DFT results

When an O atom (neighbours Ga at 1.81 Å (which has 4 O), Ga at 1.81 Å (4 O), Zn at 2.07 Å (4 O); 3.29 Å from the defect) at an O vacancy (charge +2; the missing O was bonded to 2 Ga and 1 Zn; nearest metals Ga at 1.6 Å, Ga at 2.0 Å, Zn at 2.0 Å, Zn at 3.0 Å and Zn at 3.4 Å) in amorphous Ga-Zn oxide (Ga:Zn = 1:1) is calculated with r2SCAN ΔSCF (remark: not checked against measurements; a learned potential made the glass; includes a lasting rearrangement of the glass; without the cell's charged background, about 0.2 eV higher per unit of positive charge), the core-level O 1s binding-energy shift (relative to its element's mean in the defect-free film) is -0.24 eV.
When an O atom (bonded to 1 Al at 1.81 Å and 2 Ga at 1.88 to 1.94 Å; 4.5 Å from the defect's centre; 0.1 Å into the amorphous Al2O3 from the interface) at an O vacancy (charge +2; 0.2 Å into the amorphous InGaZnO4 from the interface) in a stack of amorphous Al2O3 film on amorphous InGaZnO4 is calculated with PBEsol ΔSCF on HSE06 geometries (remark: atoms' shifts narrowly missed their lab check; one small model of the interface; includes a wider rearrangement of the stack; not converged with the cell's size), the core-level O 1s binding-energy shift (relative to the same atom without the defect) is 0.67 eV and the initial-state part of the O 1s shift (relative to the same atom without the defect) is 0.62 eV.
When an O atom (bonded to 2 Si at 1.64 to 1.65 Å with an angle of 127°; 2.8 Å from the defect's centre; 1.9 Å into the amorphous SiO2 from the interface) at a Si dangling bond (backed by three Si) with added OH (charge 0; 0.1 Å into the Si from the interface) in a stack of nitrided SiO2 on Si(001) is calculated with r2SCAN ΔSCF on HSE06 geometries (remark: atoms' shifts narrowly missed their lab check; one small model of the interface), the core-level O 1s binding-energy shift (relative to the mean line inside the amorphous SiO2 without the defect) is 0.13 eV.
We ran HSE06 ΔSCF on r2SCAN geometries on an O atom (neighbours Ga at 1.80 Å (which has 4 O), Ga at 1.90 Å (4 O), In at 2.20 Å (5 O); 2.41 Å from the defect) at interstitial H (charge -1; as H on metal; nearest metals Ga at 1.7 Å, In at 1.9 Å, In at 2.4 Å, Ga at 2.9 Å and Ga at 3.4 Å) in amorphous In-Ga-O with In:Ga = 1:2 (remark: not checked against measurements; a learned potential made the glass; usually not the lowest form at this charge; without the cell's charged background, about 0.2 eV higher per unit of positive charge) and found that its core-level O 1s binding-energy shift (relative to its element's mean in the defect-free film) is -0.58 eV.
We ran PBEsol ΔSCF on r2SCAN+rVV10 geometries on an O atom (in HOZn; bonded to H and Zn, and to Ga of the surface; accepting an H bond from O) of the adsorbed product of the step O-ZnEt* + H2O → O-Zn(OH)* + C2H6 (earlier: ZnEt2 binds at O-H and loses Et as C2H6) on hydroxylated (010) surface of β-Ga2O3 with OH densities of 5.8 nm⁻² (terminal) and 5.8 nm⁻² (bridging) (coverage 0.73 per nm²) (remark: not checked against measurements; the product may have lower forms) and found that its core-level O 1s binding-energy shift (relative to O bonded to 2 H in gaseous H2O) is -2.59 eV.
We ran PBEsol ΔSCF on HSE06 geometries on an O atom (bonded to 3 Al at 1.78 to 1.89 Å; 3.0 Å from the defect's centre; 3.1 Å into the amorphous Al2O3 from the interface) at an O vacancy with added 2 H (charge 0; 1.3 Å into the amorphous Al2O3 from the interface) in a stack of amorphous Al2O3 on amorphous SiO2 (remark: atoms' shifts narrowly missed their lab check; one small model of the interface) and found that its core-level O 1s binding-energy shift (relative to the mean line inside the amorphous Al2O3 without the defect) is -0.39 eV, its initial-state part of the O 1s shift (relative to the mean line inside the amorphous Al2O3 without the defect) is -0.14 eV and its final-state (screening) part of the O 1s shift (relative to the mean line inside the amorphous Al2O3 without the defect) is -0.25 eV.
When an O atom (neighbours In at 2.05 Å (which has 6 O), In at 2.05 Å (6 O), In at 2.11 Å (6 O)) in amorphous In-Ga-Zn oxide (In:Ga:Zn = 3:1:1) (defect-free, quenched sample 7) is calculated with HSE06 ΔSCF on r2SCAN geometries (remark: not checked against measurements; a learned potential made the glass), the core-level O 1s binding-energy shift (relative to its element's mean in the defect-free film) is -0.21 eV.
We ran LAK ΔSCF on r2SCAN geometries on an O atom (neighbours Ga at 1.78 Å (which has 4 O), Zn at 1.95 Å (5 O), Zn at 1.97 Å (4 O); 3.54 Å from the defect) at an O vacancy (charge 0; the missing O was bonded to 3 Ga and 1 Zn; nearest metals Ga at 1.6 Å, Ga at 1.8 Å, Ga at 2.1 Å, Zn at 2.7 Å and Ga at 3.5 Å) in amorphous Ga-Zn-O with Ga:Zn = 5:1 (remark: not checked against measurements; a learned potential made the glass) and found that its core-level O 1s binding-energy shift (relative to its element's mean in the defect-free film) is -0.88 eV.
When an O atom (bonded to 3 Al at 1.82 to 1.87 Å; 2.0 Å from the defect's centre; 1.3 Å into the amorphous Al2O3 from the interface) at an O vacancy (charge +2; 0.6 Å into the amorphous In3GaZn2O8 from the interface) in a stack of amorphous Al2O3 film on amorphous In3GaZn2O8 is calculated with HSE06 ΔSCF (remark: atoms' shifts narrowly missed their lab check; one small model of the interface; includes a wider rearrangement of the stack; atoms move off their sites), the core-level O 1s binding-energy shift (relative to the same atom without the defect) is 2.52 eV.
We ran PBEsol ΔSCF on HSE06 geometries on an O atom (bonded to 2 Al at 1.79 to 1.80 Å and 1 Zn at 1.92 Å; bonded to the added Zn; 2.4 Å into the amorphous Al2O3 from the interface) at Zn on Al's site (charge -1; 2.1 Å into the amorphous Al2O3 from the interface) in a stack of amorphous Al2O3 film on amorphous InGaZn4O7 (remark: atoms' shifts narrowly missed their lab check; one small model of the interface) and found that its core-level O 1s binding-energy shift (relative to the same atom without the defect) is -0.91 eV, its initial-state part of the O 1s shift (relative to the same atom without the defect) is -0.60 eV and its final-state (screening) part of the O 1s shift (relative to the same atom without the defect) is -0.31 eV.
When an O atom (of a hydroxyl; neighbours Zn at 1.99 Å (which has 4 O), Zn at 2.03 Å (4 O), Zn at 2.12 Å (6 O); H at 0.986 Å; 0.99 Å from the defect) at interstitial H (charge +1; as a hydroxyl; nearest metals Zn at 2.3 Å, Zn at 2.4 Å, In at 2.5 Å, Zn at 2.5 Å and Zn at 2.6 Å) in amorphous In-Zn-O with In:Zn = 1:2 is calculated with r2SCAN ΔSCF (remark: a learned potential made the glass; without the cell's charged background, about 0.2 eV higher per unit of positive charge), the core-level O 1s binding-energy shift (relative to its element's mean in the defect-free film) is 1.34 eV.
When an O atom (bonded to 1 H at 1.01 Å, 1 Zn at 2.09 Å and 2 In at 2.14 to 2.21 Å; bonded to the added H; 2.3 Å into the amorphous InGaZnO4 from the interface) at a Ga vacancy with added 2 H (charge -1; 2.4 Å into the amorphous InGaZnO4 from the interface) in a stack of amorphous SiO2 film on amorphous InGaZnO4 is calculated with PBEsol ΔSCF on HSE06 geometries (remark: atoms' shifts narrowly missed their lab check; one small model of the interface; includes a wider rearrangement of the stack; atoms move off their sites), the core-level O 1s binding-energy shift (relative to the mean line inside the amorphous InGaZnO4 without the defect) is 0.85 eV, the initial-state part of the O 1s shift (relative to the mean line inside the amorphous InGaZnO4 without the defect) is 0.29 eV and the final-state (screening) part of the O 1s shift (relative to the mean line inside the amorphous InGaZnO4 without the defect) is 0.56 eV.